Computed values

DFT-PBEsol gives Ba substituting for Ca in CaTiNbIr2 [I-4m2] (1 in 5) a mean density of states in a window of roughly ±0.4 eV centred on E_F of 0.664 states/eV per atom.

SCAN predicts that Ca3PtSr [Pm-3m] has a mean density of states in a window of roughly ±0.4 eV centred on E_F of 0.644 states/eV per atom.

DFT-HSE06 gives CaPt3Al2 [P6/mmm] a mean density of states in a window of roughly ±0.4 eV centred on E_F of 0.226 states/eV per atom.

optB88-vdW gives a Sc(Zr) center (13-fold site) in CoIn2Zr6 [P-62m] (site fraction 1/18) a mean density of states in a window of roughly ±0.4 eV centred on E_F of 1.153 states/eV per atom.

DFT-PBEsol gives a neutral Pd vacancy in PdTe2 [Pnma] (24-atom cell) a mean density of states in a window of roughly ±0.4 eV centred on E_F of 0.473 states/eV per atom.

DFT-r2SCAN predicts that a S(Te) center (site 4 of 4) in Pd3PtTe8 [P-3m1] (4.17% S doping) has a mean density of states in a window of roughly ±0.4 eV centred on E_F of 0.422 states/eV per atom.

SG4 gives PtSnTe4 [P2/m] a mean density of states in a window of roughly ±0.4 eV centred on E_F of 0.398 states/eV per atom and a formation energy referenced to the P-3m1 phases of PtTe2 and SnTe2 of -2.725 meV per atom.

DFT-HSE06 predicts that a Cr(Zr) center in B1 NZr (6.25% Cr doping) has a mean density of states in a window of roughly ±0.4 eV centred on E_F of 0.270 states/eV per atom, a near-E_F spin polarization of 1.11 % and a highest spin magnetic moment among all atomic sites of 2.605 Bohr magnetons.

DFT-HSE06 predicts that a neutral Al(Mn) center in AlAu2Mn [P63/mmc] (calculated in a cell of 32 atoms) has a mean density of states in a window of roughly ±0.4 eV centred on E_F of 0.198 states/eV per atom, a near-E_F spin polarization of 7.81 %, a net μ_spin per cell of 32.26 Bohr magnetons and a highest spin magnetic moment among all atomic sites of 4.583 Bohr magnetons.

DFT (LDA) predicts that a neutral Ti(V) center in B2Ti2V [P4/mbm] (calculated in a cell of 30 atoms) has a mean density of states in a window of roughly ±0.4 eV centred on E_F of 0.907 states/eV per atom.

DFT-HSE06 gives Ruddlesden-Popper Cu2F7K3 a mean density of states in a window of roughly ±0.4 eV centred on E_F of 0.000 states/eV per atom and a highest spin magnetic moment among all atomic sites of 0.867 Bohr magnetons.

MS-B86bl gives LuMg2 Laves phase a mean density of states in a window of roughly ±0.4 eV centred on E_F of 0.904 states/eV per atom.